Computed values

- cuprostibite (Cu2Sb), (001) surface, top layer Sb, then Cu: r2SCAN meta-GGA directionally averaged tensile surface stress 2.0 N/m
- Au2 Tm1 (001) surface (space group I4/mmm), top layer Au, then Tm: r2SCAN meta-GGA directionally averaged tensile surface stress 1.5 N/m
- Ba6 In5 N1 (10-11) surface (space group R-3c), top layer half a layer of N, then In: r2SCAN meta-GGA directionally averaged tensile surface stress 0.0 N/m
- La2NiIrO6 (space group P21/c), (11-3) surface, ending in O over 3 O: r2SCAN meta-GGA directionally averaged tensile surface stress 1.8 N/m